MoN2 (molybdenum dinitride) (P6_3/mmc, no. 194) (under 5 GPa) was studied in mBJ, where its computed band gap equals 1.26 eV. Within r2SCAN+D3(BJ), TiNbVW (F-43m, no. 216) (under 3 GPa) is found to have an average volume per atom of 15.4 Å³ per atom. Within PET-OMat-S (machine-learned potential), Al2NP (Pmc2_1, no. 26) (remark: without LO-TO splitting) is found to have a highest-frequency Γ mode without LO–TO splitting of 642 1/cm. Within r2SCAN meta-GGA, PbHg2ZnTe2S2 (Pmm2, no. 25) (remark: doubtful: the gap is so narrow that the bands may be inverted) is found to have a reciprocal of the direction-averaged inverse hole effective mass of 0.603 m0. Within DFT-LDA, InAl6P4Sb3 (Cm, no. 8) (remark: doubtful: it includes the strain energy of another functional's geometry) is found to have an E_form of -0.32 eV atom⁻¹. Ti2GeO (R-3m, no. 166) was studied in r2SCAN meta-GGA, where its average volume per atom equals 12.7 Å³ per atom. Within TM, MgScNO (P4/mmm, no. 123) (under 6 GPa) is found to have an average volume per atom of 10.3 Å³ per atom. Within GGA-PBEsol, CuGeF6 (P-1) (remark: doubtful) is found to have an electron effective mass of 5.44 m0.